Computed values

- bare Ru(0001) versus α-cristobalite SiO2(101) with 4.9 Cl per nm², initial uptake of tricarbonyl(trimethylenemethane)ruthenium after the inhibitor (dimethylamino)trimethylsilane (100 Pa; a layer with a one-molecule gap in each cell wherever it stays), precursor at 10 Pa: transition-state theory on rev-vdW-DF2//r²SCAN+rVV10 (no better than guessing on published processes) (remark: this method missed its lab check on sticking probabilities; first steps on ideal surfaces, not a film's selectivity; this approach missed its lab check on selectivity; uptake on Ru(0001) may be too high) log10 of the uptake rate on Ru(0001) over that on chlorinated cristobalite (150 °C) 21.4, log10 of the uptake rate on Ru(0001) over that on chlorinated cristobalite (250 °C) 17.9, log10 of the uptake rate on Ru(0001) over that on chlorinated cristobalite (350 °C) 15.5